crystal  space group  functional  result
SnThK₂SeS₃  Pm  r2SCAN meta-GGA  crystal density 4.324 g/cc; mean NN distance 2.921 Å; unit-cell edge length a 7.425 Å; b 4.267 Å; unit-cell parameter c 7.712 Å; β angle of the conventional unit cell 108.3 deg
AlCd₂NaS₄  I4̄2m  DFT (PBEsol)  orientationally averaged effective hole mass (harmonic average) 0.798 m0; Hill-averaged shear modulus GH 15.36 GPa; VRH-averaged elastic modulus E 41.86 GPa; C11 75.96 GPa; C12 45.81 GPa
SnIrZrLi  F4̄3m  B3PW91  calculated smallest valence-to-conduction band gap at the same k-point 3.017 eV
Cd3MgSeTe3  R3m  PET-OMAD-S (machine-learned potential)  cell volume per atom 32 Å³ per atom